At the DFT (r2SCAN) level, Y2Pt4Ga5 (Fmmm) shows a formation energy of -0.92 eV per atom.
According to r²SCAN+rVV10, Ba2ZnGaN (P2_1/m) has a formation energy of -0.48 eV per atom.